- hexagonal Ti₂Mn₃Ge (P6₃/mmc, #194): r2SCAN meta-GGA total magnetic moment per atom 0.2 μ_B/atom
- Rb3Y2TiTe6 (C2/m): r2SCAN+rVV10 total magnetic moment per atom 0.1 μ_B/atom
- hexagonal Y₂Fe₅Ni₃B₂ (P6mm, #183): r2SCAN meta-GGA total magnetic moment per atom 0.0 μ_B/atom
- trigonal AcGeMoO₆ (P312, #149): r2SCAN+U total magnetic moment per atom 0.0 μ_B/atom
- rhombohedral Nb₃Mo(PO₄)₆ (R3, #146): r2SCAN+U total magnetic moment per atom 0.1 μ_B/atom
- triclinic SrNpO₂(SeO₃)₂ (P-1, #2): r2SCAN+U total magnetic moment per atom 0.0 μ_B/atom
- rhombohedral Sc₇CCl₁₂ (R3, #146): r2SCAN meta-GGA total magnetic moment per atom 0.1 μ_B/atom
- tetragonal VSiO(PO₄)₂ (P4/ncc, #130): r2SCAN+U total magnetic moment per atom 0.0 μ_B/atom
- Ag2PdAuBr6 (P1): r2SCAN+rVV10 total magnetic moment per atom 0.0 μ_B/atom
- monoclinic Cs₂Cu₂PuO₆ (C2/m, #12): r2SCAN+U total magnetic moment per atom 0.0 μ_B/atom
- cubic ordered Ba₀.₁₂₅Sr₀.₈₇₅ (Fm-3m, #225): r2SCAN meta-GGA total magnetic moment per atom 0.0 μ_B/atom
- tetragonal CuMg₆ZnO₈ (P4/mmm, #123): r2SCAN meta-GGA total magnetic moment per atom 0.1 μ_B/atom
- triclinic AgCrOF₄ (P-1, #2): r2SCAN+U total magnetic moment per atom 0.1 μ_B/atom
- tetragonal Sc₃TiCu₄ (P4/mmm, #123): r2SCAN meta-GGA total magnetic moment per atom 0.0 μ_B/atom
- hexagonal TlCu(CO₃)(OH) (P6₃/m, #176): r2SCAN+rVV10 total magnetic moment per atom 0.1 μ_B/atom
- PaNpZr2N4 (P2/m): r2SCAN meta-GGA total magnetic moment per atom 0.0 μ_B/atom